Computed values

## Ga₄Zn₅Ni₄Li₃ (No. 215)
DFT-r2SCAN results
atomic volume: 12.4 Å^3/atom